First-principles data

compound  symmetry  theory  calculated widest gap near the Fermi level [eV]  calculated gap between filled and empty levels [eV]
Zn6Se3TeS2  P2  PBEsol  0.481  0.481